Relaxed structures from a DFT study of K on Al's site in Al7BN8 (Cm)

They can include metastable forms and reference structures, such as a clean host or a free molecule. Learned potentials proposed many of the starting structures, and made any amorphous part.

A periodic cell (Al104B15KN120, charge +3, atomic moments summing to 0.7 μB), relaxed in r2SCAN with forces of up to 0.38 eV/Å left:
240
Lattice="9.7746 -9.1373 5.2844 -9.7746 -9.1373 -5.2844 4.8652 -9.1373 -10.5552" pbc="T T T"
K -1.667 -16.992 -13.513
Al -4.736 -16.732 -13.159
N -1.867 -19.715 -12.99
N 0.804 -21.342 -12.301
N 0.693 -18.247 -12.288
N -4.199 -15.203 -12.291
N 0.917 -15.068 -12.226
B -2.584 -18.806 -11.996
Al -2.584 -14.526 -11.962
N 2.97 -21.341 -10.684
N -1.922 -18.359 -10.7
N 2.975 -15.128 -10.67
N -1.908 -12.183 -10.673
N 3.17 -24.369 -10.571
Al 0.015 -18.299 -10.582
Al -4.927 -15.239 -10.552
Al 0.002 -12.145 -10.552
Al 0.127 -21.35 -10.544
N 3.139 -18.294 -10.534
N -1.75 -15.217 -10.545
Al 0.122 -15.205 -10.51
N 3.142 -12.139 -10.523
N 5.67 -25.803 -9.671
Al 2.484 -22.894 -9.672
N 5.48 -22.807 -9.658
N 0.602 -19.788 -9.654
N 0.592 -16.78 -9.68
Al 2.485 -16.786 -9.676
N -4.284 -16.737 -9.666
Al -2.419 -16.736 -9.669
N 5.472 -16.723 -9.657
N -4.246 -13.743 -9.665
N 0.636 -10.658 -9.656
Al 2.487 -19.792 -9.639
N 5.497 -19.834 -9.645
N 0.602 -13.654 -9.633
N 5.492 -13.721 -9.647
Al 2.489 -13.588 -9.586
Al 2.513 -10.639 -9.649
N 5.512 -10.608 -9.629
Al -2.37 -13.703 -9.531
Al 4.885 -22.839 -7.908
Al 0.068 -19.831 -7.869
Al 4.946 -19.785 -7.87
Al 9.843 -19.767 -7.862
Al 0.068 -16.759 -7.883
Al 4.941 -16.77 -7.876
Al -4.829 -13.699 -7.868
Al 4.959 -13.715 -7.867
Al -4.847 -10.663 -7.856
Al 4.938 -10.723 -7.88
Al 0.083 -10.642 -7.89
N 3.018 -22.98 -7.809
N 7.97 -22.51 -7.788
N 7.914 -19.874 -7.799
N 3.03 -19.69 -7.81
N 3.026 -16.88 -7.845
N -1.849 -16.656 -7.846
N 7.912 -16.623 -7.816
N 7.925 -13.871 -7.821
N -1.831 -13.836 -7.766
Al 0.083 -13.709 -7.848
N 3.043 -13.572 -7.791
N -6.758 -10.765 -7.808
N 3.051 -10.791 -7.806
N -1.835 -10.556 -7.846
N 3.139 -7.523 -7.846
B -2.409 -9.19 -7.052
N 0.646 -21.339 -6.999
Al 2.481 -21.323 -6.981
N 5.709 -21.33 -7.024
N 10.444 -21.263 -6.983
B 7.369 -21.178 -7.022
N 0.816 -18.292 -7.046
B 2.444 -18.304 -7.022
N 5.532 -18.278 -7.007
N 10.604 -18.253 -7.022
Al 7.37 -18.239 -6.983
B 7.34 -15.258 -7.023
N -4.064 -15.239 -7.042
B -2.443 -15.24 -6.99
N 0.656 -15.244 -7.032
Al 2.495 -15.243 -7.024
N 5.702 -15.244 -7.032
N 10.424 -15.237 -7.001
Al 7.386 -12.299 -6.962
N -4.235 -12.184 -7.013
Al -2.395 -12.171 -6.989
N 0.836 -12.171 -7.039
B 2.462 -12.175 -7.005
N 5.553 -12.208 -6.995
B -7.317 -12.144 -7.005
N 5.767 -9.207 -6.984
N -4.039 -9.144 -7.039
N 0.694 -9.133 -7.041
Al 2.527 -9.136 -7.014
N -1.849 -9.238 -5.526
N 2.978 -18.3 -5.442
N 12.806 -18.244 -5.396
N -1.915 -15.255 -5.433
N 7.862 -15.247 -5.415
N -6.791 -12.214 -5.403
N 2.993 -12.177 -5.426
N 2.974 -6.092 -5.418
N 3.133 -21.33 -5.263
Al 5.004 -21.314 -5.257
Al 0.115 -18.295 -5.29
Al 4.876 -18.283 -5.289
N 8.024 -18.276 -5.267
Al 9.905 -18.256 -5.267
Al -0.016 -15.244 -5.32
N 3.134 -15.243 -5.305
Al 5.012 -15.248 -5.277
Al 9.761 -15.24 -5.289
Al -4.891 -12.179 -5.288
N -1.742 -12.217 -5.281
Al 0.123 -12.185 -5.3
Al 4.886 -12.21 -5.278
N -6.476 -9.292 -5.271
Al -4.687 -9.173 -5.252
Al 0.042 -9.172 -5.331
N 3.129 -9.146 -5.272
Al 0.16 -6.092 -5.279
N 8.017 -12.224 -5.241
Al 4.978 -9.159 -5.225
Al -2.24 -7.701 -4.578
Al 2.482 -16.755 -4.466
Al 2.483 -13.731 -4.473
N 0.608 -19.827 -4.375
Al 2.49 -19.834 -4.364
N 5.487 -19.775 -4.36
Al 7.364 -19.753 -4.371
Al -2.405 -16.799 -4.397
N 5.494 -16.786 -4.364
Al 7.38 -16.789 -4.374
N 0.606 -16.743 -4.411
N 10.413 -16.718 -4.366
Al 12.289 -16.716 -4.383
N 10.383 -13.751 -4.359
N -4.282 -13.698 -4.387
Al -2.409 -13.699 -4.405
N 0.611 -13.734 -4.424
N 5.492 -13.709 -4.354
Al 7.376 -13.719 -4.36
Al -2.347 -10.736 -4.381
N 0.62 -10.654 -4.38
N 5.502 -10.707 -4.357
Al -7.252 -10.64 -4.398
Al 2.497 -10.643 -4.381
N 0.611 -7.659 -4.399
Al 2.483 -7.658 -4.38
N 0.599 -4.545 -4.356
Al 2.481 -4.533 -4.369
Al 7.376 -10.78 -4.296
N -4.21 -10.722 -4.333
N -4.119 -7.62 -4.349
Al 0.032 -13.665 -2.665
N -1.83 -7.901 -2.746
N -1.844 -16.885 -2.554
Al 0.057 -16.791 -2.642
Al 9.85 -16.76 -2.598
Al 4.967 -16.746 -2.587
N 3.013 -16.561 -2.612
N 3.005 -13.89 -2.597
Al 4.953 -13.764 -2.58
Al -4.797 -13.736 -2.606
Al 9.84 -13.712 -2.584
N -1.859 -13.622 -2.557
Al -4.76 -10.66 -2.576
Al 0.112 -10.707 -2.602
Al 4.947 -10.679 -2.577
Al 0.046 -7.673 -2.626
Al 4.952 -7.638 -2.586
Al -3.688 -7.536 -2.571
Al 0.11 -4.567 -2.57
N 7.934 -16.867 -2.539
N 7.911 -13.603 -2.515
N -1.806 -10.942 -2.531
N 7.926 -10.819 -2.498
N 3.037 -10.577 -2.538
N 3.038 -7.762 -2.544
N -1.834 -4.62 -2.452
N 3.035 -4.466 -2.543
B 2.324 -15.231 -2.255
N 0.828 -15.203 -1.902
N 10.627 -15.238 -1.75
B -2.406 -12.242 -1.764
N 0.832 -9.169 -1.752
N 0.619 -6.134 -1.756
N 0.688 -18.242 -1.72
Al -2.381 -15.251 -1.728
Al 7.364 -15.239 -1.7
B 12.229 -15.192 -1.716
N 0.665 -12.22 -1.734
Al 2.492 -12.224 -1.718
N 5.69 -12.218 -1.741
B 7.334 -12.222 -1.711
Al -2.29 -9.378 -1.695
B 2.454 -9.157 -1.728
N 5.539 -9.156 -1.736
Al 7.379 -9.154 -1.718
Al 2.481 -6.118 -1.733
N 0.833 -3.031 -1.738
Al -2.36 -2.916 -1.683
Al 2.525 -18.179 -1.598
N 5.497 -15.254 -1.65
B -2.471 -5.576 -1.458
Al 0.175 -15.18 -0.081
N 7.854 -12.207 -0.108
N 2.981 -9.152 -0.14
Al 0.071 -18.238 -0.005
N 8.063 -15.229 0.01
Al -0.005 -12.176 -0.023
N 3.142 -12.226 0.008
Al 5.024 -12.21 0.017
Al 9.757 -12.188 0.002
Al 0.157 -9.146 0.011
Al 4.882 -9.149 -0.017
N 8.015 -9.149 0.002
Al 0.029 -6.075 -0.015
N 3.123 -6.113 -0.009
Al 5 -6.103 -0.002
Al 0.158 -3.024 0.018
N 2.125 -16.308 0.056
Al 4.87 -15.31 0.103
N 2.989 -15.325 0.491
N 5.504 -13.757 0.935
Al 7.386 -13.761 0.917
Al 2.51 -10.699 0.886
N 5.495 -10.649 0.911
Al 7.383 -10.631 0.901
Al 2.496 -7.591 0.894
N 5.491 -7.649 0.9
Al 2.509 -4.62 0.89
Al 2.471 -13.624 1.008
Al 4.991 -13.61 2.689
Al 9.891 -10.623 2.697
N 7.961 -10.485 2.74
Al 4.967 -7.599 2.682
B 7.376 -9.103 3.519

A periodic cell (Al41B6KN48, charge -2), relaxed in r2SCAN with forces of up to 0.22 eV/Å left:
96
Lattice="9.7657 0 0.0055 4.8829 -9.1373 0.0027 -0.0177 0 -10.5579" pbc="T T T"
Al 4.904 -6.059 -10.541
N 8.059 -2.989 -10.542
Al 9.919 -3.034 -10.545
Al 2.577 -1.604 -9.784
Al 2.475 -4.599 -9.665
Al 7.397 -4.493 -9.682
N 5.625 -1.577 -9.651
N 10.44 -1.46 -9.668
K 7.284 -7.758 -9.552
N 4.866 -7.638 -9.609
N 10.405 -7.588 -9.618
Al 12.45 -7.579 -9.648
N 10.378 -4.571 -9.627
N 5.497 -4.539 -9.645
Al 7.443 -1.534 -9.64
N 3.197 -1.835 -8.091
Al 4.957 -4.57 -7.873
Al 9.853 -4.544 -7.863
Al 4.986 -1.582 -7.927
Al 9.972 -1.47 -7.866
Al 4.839 -7.554 -7.807
Al 9.892 -7.637 -7.81
N 3.043 -4.797 -7.812
N 7.942 -4.421 -7.801
N 8.028 -1.586 -7.811
N 12.711 -7.482 -7.688
N 8.074 -7.684 -7.314
Al 2.531 -3.136 -7.055
N 5.776 -9.019 -6.956
N 5.561 -6.072 -6.988
N 10.587 -6.064 -6.993
B 12.208 -6.116 -6.997
N 5.772 -3.063 -7.013
B 7.362 -3.056 -6.986
N 10.451 -3.026 -7.005
N 5.542 -0.077 -6.997
Al 7.373 -0.026 -6.967
Al 7.407 -6.014 -6.904
B 7.292 -8.701 -6.642
N 12.763 -6.084 -5.38
N 7.879 -3.015 -5.422
N 7.839 -9.126 -5.283
Al 9.757 -9.125 -5.289
Al 4.888 -6.065 -5.267
Al 9.88 -6.071 -5.254
N 3.146 -3.051 -5.317
Al 5.015 -3.021 -5.28
Al 9.773 -3.033 -5.301
Al 5 -9.109 -5.219
N 12.904 -9.125 -5.239
N 8.008 -6.01 -5.166
N 10.39 -7.625 -4.384
Al 12.271 -7.623 -4.365
N 5.495 -4.559 -4.362
Al 2.505 -4.531 -4.402
Al 7.366 -4.521 -4.354
N 10.394 -4.518 -4.372
Al 2.476 -1.595 -4.4
N 5.496 -1.485 -4.362
Al 7.378 -1.476 -4.365
N 10.371 -1.54 -4.375
N 5.519 -7.557 -4.344
Al 7.399 -7.517 -4.281
N 12.853 -7.707 -2.551
Al 4.994 -7.591 -2.56
Al 9.851 -7.61 -2.59
N 7.923 -4.594 -2.573
Al 9.829 -4.567 -2.593
N 3.051 -4.453 -2.589
Al 4.96 -4.53 -2.579
N 3.024 -1.726 -2.622
Al 4.931 -1.517 -2.571
Al 9.871 -1.507 -2.584
N 7.959 -1.388 -2.551
N 7.963 -7.523 -2.518
N 10.656 -9.128 -1.8
N 10.435 -6.086 -1.764
Al 12.26 -6.079 -1.757
B 2.486 -3.09 -1.771
N 10.599 -3.051 -1.758
Al 2.56 -0.055 -1.755
N 5.584 -9.123 -1.719
N 5.715 -6.046 -1.711
N 5.564 -3.02 -1.724
Al 7.407 -2.997 -1.696
B 7.348 -0.023 -1.742
B 7.374 -5.928 -1.65
N 7.974 -5.818 -0.288
N 2.995 -3.152 -0.241
N 3.4 -0.353 -0.225
N 7.835 -0.038 -0.21
Al 9.793 -6.086 -0.017
N 12.824 -6.033 -0.046
Al 4.893 -3.014 -0.006
Al 5.146 -0.028 -0.005
Al 9.712 -0.018 -0.035

A periodic cell (Al41B6KN48, charge +3, atomic moments summing to 0.7 μB), relaxed in r2SCAN with forces of up to 0.29 eV/Å left:
96
Lattice="9.7657 0 0.0055 4.8829 -9.1373 0.0027 -0.0177 0 -10.5579" pbc="T T T"
K 7.154 -7.458 -10.466
N 8.014 -3.117 -10.532
Al 9.889 -3.062 -10.531
Al 10.152 -6.135 -10.415
N 10.632 -7.699 -9.656
N 4.881 -7.674 -9.65
Al 12.559 -7.636 -9.649
Al 2.512 -4.556 -9.595
N 5.533 -4.616 -9.647
N 5.502 -1.622 -9.602
Al 7.369 -1.59 -9.636
Al 2.454 -1.533 -9.624
N 10.363 -1.502 -9.633
N 10.422 -4.527 -9.549
N 8.485 -6.008 -9.368
Al 7.369 -4.386 -9.409
N 8.445 -6.696 -8.287
Al 10.182 -7.541 -7.912
Al 9.793 -1.535 -7.864
Al 4.895 -7.612 -7.832
N 3.076 -4.685 -7.788
Al 4.956 -4.571 -7.847
Al 9.836 -4.484 -7.781
N 7.901 -1.564 -7.79
Al 4.945 -1.494 -7.841
N 2.989 -1.391 -7.758
N 12.746 -7.453 -7.676
N 7.903 -4.19 -7.642
N 10.367 -9.096 -6.995
N 5.57 -6.11 -7.015
N 10.632 -6.003 -6.964
Al 7.363 -5.836 -6.956
Al 2.491 -3.106 -6.956
N 5.675 -3.014 -6.997
N 0.847 -0.034 -6.995
Al 12.229 -9.118 -6.936
B 12.239 -6.085 -6.932
N 10.43 -2.989 -6.946
B 7.324 -2.95 -6.931
B 2.287 -0.43 -6.788
N 12.738 -6.088 -5.364
N 7.842 -2.995 -5.353
N 2.937 -0.081 -5.445
Al 4.86 -6.101 -5.284
N 8.003 -6.106 -5.288
Al 4.983 -3.051 -5.256
Al 4.863 -0.016 -5.283
Al 9.882 -6.091 -5.248
N 3.116 -3.083 -5.25
Al 9.737 -3.032 -5.243
Al 0.065 -0.018 -5.228
N 7.978 -0.009 -5.224
Al 7.327 -7.624 -4.487
N 5.473 -7.606 -4.376
N 10.331 -7.646 -4.358
Al 12.225 -7.649 -4.359
Al 2.458 -4.555 -4.361
N 5.487 -4.605 -4.373
Al 7.356 -4.571 -4.426
Al 2.462 -1.637 -4.355
N 5.458 -1.506 -4.363
N 10.338 -4.549 -4.335
Al 7.334 -1.489 -4.334
N 10.367 -1.545 -4.332
Al 4.903 -7.687 -2.608
Al 9.819 -7.629 -2.582
N 7.851 -7.487 -2.592
N 7.858 -4.792 -2.562
Al 4.903 -4.551 -2.614
Al 9.81 -4.62 -2.566
N 3.034 -1.741 -2.561
Al 4.949 -1.573 -2.59
Al 9.807 -1.554 -2.569
N 12.78 -7.756 -2.524
N 3.001 -4.466 -2.526
N 7.903 -1.462 -2.521
B 7.166 -6.115 -2.272
N 5.716 -6.124 -1.79
Al 2.48 -0.131 -1.844
N 5.702 -0.035 -1.798
N 10.344 -6.123 -1.669
Al 12.212 -6.113 -1.748
B 2.437 -3.102 -1.734
N 5.522 -3.085 -1.715
Al 7.349 -3.096 -1.692
N 10.564 -3.086 -1.726
B 7.315 -0.082 -1.739
N 0.664 -0.027 -1.713
N 3.345 -0.318 -0.182
N 7.805 -0.129 -0.206
N 2.99 -3.055 -0.118
Al 4.847 -6.066 -0.003
N 12.771 -6.011 -0.022
Al 4.89 -3.073 0.004
Al 5.237 -0.059 0.002
Al 9.662 -0.09 -0.034

A periodic cell (Al41B6KN48, charge +4, net moment 2 μB), relaxed in HSE06 with forces of up to 0.14 eV/Å left:
96
Lattice="9.7657 0 0.0055 4.8829 -9.1373 0.0027 -0.0177 0 -10.5579" pbc="T T T"
Al 9.709 -6.167 -10.464
N 7.999 -3.118 -10.532
Al 9.877 -3.068 -10.528
Al 5.07 0.001 -10.524
N 7.752 -6.248 -10.176
N 7.07 -7.403 -10.133
Al 12.37 -7.692 -9.888
N 5.683 -7.516 -9.741
Al 12.219 -4.631 -9.656
Al 7.393 -1.584 -9.674
N 10.504 -7.599 -9.609
N 10.339 -4.627 -9.616
N 5.427 -4.507 -9.637
Al 7.288 -4.51 -9.559
Al 2.46 -1.49 -9.639
N 5.513 -1.549 -9.614
N 10.355 -1.485 -9.627
N 12.892 -7.91 -8.07
K 8.234 -7.775 -8.027
Al 4.986 -7.662 -7.914
Al 4.876 -4.553 -7.888
Al 9.819 -4.518 -7.859
Al 9.812 -1.584 -7.875
Al 10.995 -7.525 -7.847
N 7.925 -4.337 -7.787
N 7.923 -1.76 -7.801
Al 5.005 -1.49 -7.844
N 3 -4.666 -7.729
N 3.018 -1.383 -7.714
N 10.487 -9.083 -6.997
N 5.487 -6.113 -7.036
N 5.697 -3.063 -7.007
B 7.355 -2.998 -7.008
N 10.425 -3.041 -6.967
Al 7.472 -0.207 -6.962
N 0.865 -0.068 -6.988
N 10.68 -5.954 -6.926
Al 2.482 -3.032 -6.924
B 12.13 -5.605 -6.708
Al 7.119 -5.48 -6.702
B 2.279 -0.497 -6.711
N 12.714 -6.004 -5.378
N 7.849 -3.049 -5.4
N 2.954 -0.064 -5.431
Al 4.829 -6.09 -5.27
N 7.988 -6.089 -5.283
Al 4.902 -0.008 -5.292
Al 9.862 -6.08 -5.215
N 3.117 -3.046 -5.216
Al 4.997 -3.035 -5.248
Al 9.751 -3.038 -5.25
Al 0.091 -0.017 -5.215
N 8.006 -0.005 -5.244
N 5.461 -7.585 -4.394
Al 7.324 -7.609 -4.435
N 10.333 -7.635 -4.364
Al 12.215 -7.649 -4.372
N 5.513 -4.599 -4.395
N 5.476 -1.493 -4.357
Al 2.442 -4.48 -4.276
Al 7.39 -4.548 -4.307
N 10.332 -4.543 -4.313
Al 2.483 -1.599 -4.268
N 10.38 -1.551 -4.34
Al 7.353 -1.498 -4.341
Al 4.912 -7.646 -2.611
Al 9.837 -7.606 -2.569
N 7.879 -7.435 -2.588
Al 4.914 -4.519 -2.615
Al 4.945 -1.525 -2.563
Al 9.832 -1.524 -2.564
N 12.777 -7.735 -2.549
N 7.888 -4.757 -2.512
Al 9.833 -4.597 -2.523
N 3.011 -4.431 -2.486
N 3.029 -1.651 -2.474
N 7.914 -1.433 -2.537
B 7.209 -6.102 -2.175
N 5.56 -9.125 -1.752
N 5.728 -6.081 -1.843
B 7.352 -0.053 -1.771
Al 7.386 -9.101 -1.675
Al 12.227 -6.093 -1.707
N 5.523 -3.05 -1.715
Al 7.353 -3.059 -1.683
B 2.433 -3.03 -1.683
N 10.577 -3.049 -1.714
N 5.724 -0.001 -1.743
N 10.368 -6.112 -1.642
N 7.931 -0.088 -0.25
Al 5.036 -5.995 -0.074
N 2.947 -3.057 -0.087
Al 0.06 -0.015 -0.055
N 12.955 -6.095 -0.006
Al 4.847 -3.003 -0.004
N 3.243 -0.108 -0.008

A periodic cell (Al41B6KN48, charge +3, net moment 1 μB), relaxed in HSE06 with forces of up to 0.32 eV/Å left:
96
Lattice="9.7657 0 0.0055 4.8829 -9.1373 0.0027 -0.0177 0 -10.5579" pbc="T T T"
Al 4.829 -3.003 -10.551
N 6.935 -7.263 -10.495
Al 9.687 -6.181 -10.464
N 8.009 -3.121 -10.532
Al 9.884 -3.08 -10.524
N 3.299 -0.196 -10.521
Al 5.078 -0.045 -10.517
N 7.774 -6.227 -10.13
Al 12.374 -7.697 -9.88
N 5.666 -7.537 -9.721
Al 12.217 -4.654 -9.655
Al 7.42 -1.593 -9.659
Al 2.48 -1.516 -9.665
N 10.515 -7.609 -9.619
N 10.337 -4.641 -9.608
N 5.436 -4.521 -9.638
Al 7.302 -4.515 -9.554
N 5.563 -1.581 -9.589
N 10.361 -1.504 -9.621
K 8.115 -7.896 -8.282
N 12.886 -7.904 -8.056
Al 4.987 -7.659 -7.919
Al 10.96 -7.528 -7.854
Al 4.894 -4.552 -7.883
Al 9.819 -4.523 -7.855
Al 9.827 -1.587 -7.868
N 7.923 -4.326 -7.767
N 7.939 -1.758 -7.784
Al 5.006 -1.493 -7.843
N 3.009 -4.672 -7.723
N 3.02 -1.401 -7.695
N 10.482 -9.084 -6.994
N 5.491 -6.117 -7.03
N 5.697 -3.056 -6.997
B 7.357 -2.999 -6.988
N 10.427 -3.05 -6.958
Al 7.472 -0.203 -6.959
N 0.872 -0.072 -6.978
N 10.684 -5.955 -6.92
Al 2.484 -3.038 -6.915
Al 7.161 -5.565 -6.754
B 12.138 -5.613 -6.708
B 2.29 -0.501 -6.699
N 12.72 -6.003 -5.375
N 7.85 -3.033 -5.389
N 2.957 -0.063 -5.419
Al 4.839 -6.082 -5.266
N 7.989 -6.093 -5.284
Al 4.899 -0.004 -5.29
Al 9.862 -6.081 -5.213
N 3.111 -3.039 -5.204
Al 4.99 -3.022 -5.244
Al 9.751 -3.032 -5.242
Al 0.09 -0.015 -5.213
N 8.003 -0.001 -5.238
N 5.464 -7.584 -4.393
Al 7.328 -7.613 -4.425
N 10.337 -7.633 -4.361
Al 12.219 -7.643 -4.365
N 5.503 -4.584 -4.396
Al 2.441 -4.478 -4.275
Al 7.376 -4.541 -4.332
N 10.331 -4.543 -4.312
N 5.468 -1.484 -4.341
Al 7.348 -1.49 -4.327
N 10.377 -1.545 -4.331
Al 2.48 -1.591 -4.241
Al 4.916 -7.637 -2.606
Al 9.84 -7.603 -2.561
N 7.885 -7.403 -2.596
Al 4.903 -4.497 -2.618
N 12.783 -7.726 -2.548
N 7.88 -4.737 -2.532
Al 9.826 -4.593 -2.522
N 3.007 -4.431 -2.493
N 3.006 -1.641 -2.454
Al 4.911 -1.508 -2.539
Al 9.851 -1.508 -2.546
N 7.924 -1.424 -2.53
B 7.197 -6.076 -2.199
N 5.71 -6.049 -1.877
B 7.356 -0.057 -1.763
N 5.562 -9.108 -1.732
N 10.624 -9.135 -1.74
Al 12.228 -6.087 -1.704
B 2.434 -3.013 -1.68
N 5.52 -3.035 -1.709
Al 7.351 -3.048 -1.68
N 10.573 -3.049 -1.711
N 10.37 -6.106 -1.642
Al 7.387 -8.986 -1.528
N 7.938 -0.093 -0.24
Al 5.044 -6.015 -0.075
N 2.944 -3.103 -0.082
N 12.957 -6.104 -0.009
Al 0.065 -0.015 -0.033

A periodic cell (Al41B6KN48, charge +1, net moment 1 μB), relaxed in HSE06 with forces of up to 0.18 eV/Å left:
96
Lattice="9.7657 0 0.0055 4.8829 -9.1373 0.0027 -0.0177 0 -10.5579" pbc="T T T"
Al 4.842 -6.061 -10.553
K 7.122 -7.363 -10.464
N 8.032 -3.116 -10.527
Al 9.924 -3.058 -10.527
Al 5.104 -0.045 -10.54
Al 10.094 -6.118 -10.357
Al 2.511 -1.478 -9.696
N 4.869 -7.672 -9.642
N 10.654 -7.697 -9.643
Al 12.554 -7.637 -9.638
N 5.543 -4.604 -9.647
Al 2.542 -4.547 -9.616
N 10.492 -4.494 -9.564
N 5.515 -1.615 -9.591
Al 7.371 -1.58 -9.642
N 10.387 -1.497 -9.643
Al 7.4 -4.413 -9.404
N 8.484 -5.97 -9.349
N 8.333 -6.81 -8.266
Al 10.056 -7.532 -7.931
Al 9.809 -1.554 -7.881
Al 4.92 -7.61 -7.829
N 3.096 -4.693 -7.791
Al 4.972 -4.569 -7.846
Al 9.812 -4.543 -7.838
N 7.909 -1.561 -7.784
Al 4.943 -1.489 -7.841
N 2.989 -1.402 -7.754
N 12.784 -7.445 -7.655
N 7.881 -4.182 -7.623
N 10.361 -9.086 -6.994
Al 12.221 -9.098 -6.95
N 5.569 -6.102 -7
N 10.659 -6.027 -6.976
Al 7.377 -5.875 -6.987
Al 2.479 -3.121 -6.983
N 5.678 -3.004 -6.986
N 10.415 -3.031 -6.968
N 0.852 -0.053 -6.994
B 12.241 -6.102 -6.937
B 7.322 -2.946 -6.927
B 2.293 -0.446 -6.796
N 12.738 -6.092 -5.351
N 2.937 -0.085 -5.448
Al 4.855 -6.1 -5.287
N 8.001 -6.109 -5.291
Al 9.887 -6.098 -5.268
N 3.102 -3.087 -5.266
Al 4.973 -3.046 -5.253
N 7.836 -2.99 -5.348
Al 9.732 -3.046 -5.264
Al 4.863 -0.014 -5.28
Al 0.058 -0.027 -5.241
N 7.965 -0.009 -5.225
Al 7.326 -7.625 -4.483
N 5.468 -7.614 -4.385
Al 2.454 -4.556 -4.364
N 5.482 -4.602 -4.373
Al 7.353 -4.577 -4.438
Al 2.455 -1.641 -4.357
N 5.45 -1.504 -4.351
N 10.327 -7.644 -4.344
Al 12.223 -7.649 -4.349
N 10.332 -4.557 -4.335
N 10.356 -1.556 -4.347
Al 7.33 -1.487 -4.326
Al 4.914 -7.69 -2.607
Al 9.811 -7.627 -2.557
N 7.845 -7.469 -2.605
N 7.856 -4.788 -2.568
Al 9.812 -4.624 -2.558
Al 4.901 -4.548 -2.61
N 3.021 -1.756 -2.585
Al 4.933 -1.559 -2.564
Al 9.819 -1.552 -2.572
N 12.785 -7.754 -2.52
N 2.998 -4.474 -2.533
N 7.909 -1.46 -2.52
B 7.167 -6.116 -2.287
N 5.717 -6.117 -1.81
Al 2.518 -0.156 -1.756
N 5.718 -0.03 -1.78
Al 12.204 -6.116 -1.725
B 2.454 -3.104 -1.729
N 5.533 -3.081 -1.718
Al 7.36 -3.092 -1.682
N 10.572 -3.085 -1.737
B 7.312 -0.079 -1.72
N 0.677 -0.03 -1.725
N 10.337 -6.12 -1.642
N 3.335 -0.25 -0.162
N 7.831 -0.129 -0.219
N 3.005 -3.077 -0.148
N 12.801 -6.019 -0.022
Al 4.889 -3.054 0.003
Al 9.686 -0.084 -0.035

A periodic cell (Al41B6KN48, charge -2), relaxed in HSE06:
96
Lattice="9.7657 0 0.0055 4.8829 -9.1373 0.0027 -0.0177 0 -10.5579" pbc="T T T"
Al 9.896 -3.056 -10.551
N 8.031 -3.023 -10.551
Al 5.08 -0.055 -10.553
Al 4.847 -6.101 -10.514
Al 2.547 -1.636 -9.765
Al 7.353 -4.533 -9.719
N 10.407 -1.486 -9.662
N 4.851 -7.669 -9.591
N 10.346 -7.611 -9.605
Al 12.386 -7.607 -9.635
N 5.462 -4.577 -9.65
N 10.328 -4.605 -9.636
Al 12.199 -4.621 -9.649
N 5.589 -1.601 -9.646
Al 7.41 -1.558 -9.649
K 7.256 -7.829 -9.433
N 3.16 -1.832 -8.067
Al 4.93 -4.585 -7.871
Al 9.816 -4.56 -7.863
Al 4.953 -1.603 -7.92
Al 9.942 -1.492 -7.861
Al 9.868 -7.655 -7.781
Al 4.796 -7.571 -7.791
N 3.008 -4.825 -7.802
N 7.908 -4.446 -7.825
N 7.993 -1.604 -7.826
N 12.673 -7.503 -7.686
N 8.063 -7.698 -7.234
N 5.533 -6.088 -6.984
N 10.559 -6.079 -6.985
B 12.177 -6.13 -6.985
Al 2.507 -3.153 -7.048
N 5.745 -3.08 -7.025
B 7.348 -3.045 -7.015
N 10.427 -3.045 -7.006
N 5.509 -0.1 -6.982
Al 7.338 -0.051 -6.961
N 5.755 -9.031 -6.933
Al 7.38 -6.015 -6.875
B 7.26 -8.707 -6.591
N 7.851 -2.998 -5.508
N 12.741 -6.112 -5.387
Al 4.863 -6.08 -5.262
N 3.132 -3.059 -5.314
Al 9.741 -3.063 -5.297
Al 5.002 -3.034 -5.283
Al 4.831 -0.008 -5.276
Al 4.967 -9.128 -5.207
N 7.793 -9.129 -5.216
N 12.87 -9.133 -5.235
Al 9.854 -6.077 -5.243
N 7.978 -6.001 -5.13
N 10.324 -7.639 -4.358
Al 12.218 -7.639 -4.361
Al 2.521 -4.55 -4.4
N 5.479 -4.576 -4.357
Al 7.361 -4.458 -4.386
N 10.435 -4.539 -4.404
Al 2.438 -1.623 -4.38
N 10.325 -1.565 -4.362
N 5.478 -1.503 -4.356
Al 7.364 -1.498 -4.358
N 5.469 -7.573 -4.322
Al 7.341 -7.497 -4.247
N 8.066 -4.169 -2.785
Al 4.901 -7.655 -2.558
Al 9.809 -7.601 -2.56
Al 4.992 -4.569 -2.563
N 3.064 -4.474 -2.572
Al 9.828 -4.504 -2.638
N 3.014 -1.744 -2.61
Al 4.917 -1.537 -2.568
Al 9.805 -1.545 -2.575
N 12.777 -7.708 -2.535
N 7.898 -1.281 -2.524
N 7.867 -7.51 -2.427
N 10.595 -9.122 -1.785
B 12.192 -9.134 -1.755
N 10.378 -6.058 -1.772
B 2.474 -3.103 -1.754
N 5.691 -6.162 -1.68
Al 12.21 -6.07 -1.748
N 5.542 -3.041 -1.709
N 10.631 -3.046 -1.742
Al 7.388 -2.921 -1.716
Al 2.502 -0.132 -1.723
N 0.651 -0.025 -1.716
B 7.223 -6.415 -1.482
N 7.893 -5.932 -0.311
N 2.976 -3.179 -0.223
N 3.345 -0.366 -0.199
N 7.787 -0.041 -0.197
Al 9.751 -6.119 -0.026
N 12.773 -6.063 -0.032
Al 4.865 -3.042 0.003
Al 9.665 -0.043 -0.022
